Calculations on TiV3O8 (C222) with r²SCAN (remark: doubtful: the cell and its end members may not have kept one structure) yield a ΔH_mix relative to TiO2 (I41/amd) and VO2 (I41/amd) of 20.24 meV per atom.